| Crystal | Symmetry | Theory | Remark | Average nearest-neighbor distance at the 6-coordinate Mo site [Å] |
|---|---|---|---|---|
| MoCrNaS4 | P2/m | PBE | doubtful | 2.443 |
| tetragonal MoO2 | - | PBEsol | doubtful | 2.016 |